Simulation summary

[DFT-r2SCAN] Ba4AlSi3 (space group Pmm2, no. 25): bulk modulus = 31 GPa
[r2SCAN+rVV10] Ag2HgSnTe2S2 (space group C2, no. 5): bulk modulus = 43 GPa
[self-consistent phonons (a learned potential corrected by r2SCAN+rVV10, on DFT's structure as the potential relaxed it when warm)] Si2(CN2)N2 (space group Aea2), temperature: 300: σ^A (300 K, SCPH, r2SCAN-corrected MLIP, no zero-point motion) = 0.29
[DFT-r2SCAN] CaPdP2O7 (space group Imma, no. 74): shear modulus = 39 GPa, Young's modulus = 101 GPa
[r2SCAN+DMFT at 600 K with a fixed double counting, paramagnetic, with an assumed rate for phonons] Fe5Co4 (space group I4/mmm, no. 139): ρ(T = 600 K) calculated within DMFT = 68.1 micro-ohm cm, Seebeck coefficient S of the paramagnetic phase at T = 600 K from DMFT = -3 uV/K
[DFT-r2SCAN] Ca2ScRuO6 (space group P2_1/c, no. 14) (remark: without LO-TO splitting): ω_max(Γ) = 764 cm⁻¹
[r2SCAN+rVV10] In2SnSe (space group I-42d, no. 122): mean atomic volume = 32.6 Å³/atom
[rev-vdW-DF2] Ba2CuS2Br2 (space group I4/mmm, no. 139): mean atomic volume = 27.1 Å³/atom